First-principles data

compound & space group & case & theory & theoretical E_gap [eV] \\
\hline
PbPdCl₆ & R3̄m, no. 166 & - & DFT-HSE06 & 1.76 \\
Al₂CuAgTi₂ & P6̄m2, no. 187 & - & DFT-PBEsol & 0.00 \\
AlGa₂ZnBa & I4̄m2, no. 119 & +2% strain along [001], no Poisson relaxation & r2SCAN+SOC & 0.00 \\
K2AcLaO4 & P2/m & - & DFT-HSE06 & 4.84 \\